Simulation summary

With LDA, we obtain for AuCuBi2O2S2 (P-4m2) a cell volume per atom of 16.4 Å^3/atom. When unstrained CdSe (wurtzite, P63mc) is measured, the band gap is 1.73 eV (at Γ). With HSE, we obtain for CdSe (Fm-3m) (-0.75% uniaxial strain along [001]) (remark: doubtful) a calculated VBM–CBM gap of 0.34 eV. Calculations on BaCaMnO4 (I4mm) with vdW-DF (remark: doubtful) yield a direction-averaged hole mass mh (harmonic mean) of 1.792 m_0. Calculations on CoCu3Al4 (Cmmm) with r²SCAN yield a N(E) within ~0.2 eV of EF of 0.272 states/eV per atom. With TASK, we obtain for RuPtCuAl6 (P4mm) a calculated VBM–CBM gap of 0.00 eV. With mBEEF, we obtain for Ir2PtCu (P4/mmm) a formation energy of 0.18 eV per atom. Calculations on Hg2Zn2S3Te (R3m) (under biaxial strain of -0.5% in the (11-20) plane) with GGA-PBEsol yield a calculated VBM–CBM gap of 0.00 eV. Calculations on V3Ru2 (P4/mmm) (+2% (110) biaxial strain, out-of-plane dimension fixed) with GGA-PBEsol yield a N(E) within ~0.2 eV of EF of 1.207 states/eV per atom and an average in-plane stress (σxx + σyy)/2 (tensile > 0) of 10.67 GPa.